Simulation summary

CuAu-ordered GaAs0.5P0.5, As interstitial
functional: r2SCAN with HSE06 band edges
transition level ε(+/0) measured from the VBM: 0.67 eV
donor ionization energy (+/0): 1.23 eV